DFT results

With r2SCAN+rVV10, we obtain for the reaction OH* + N2H4 → NHNH2* + H2O (surface group's replacement) on hydroxylated hexagonal La2O3(0001), with 10.0 OH per nm² (1.20 nm² cell) a La–N distance for the bond formed in the reaction, in the product of 2.57 Å.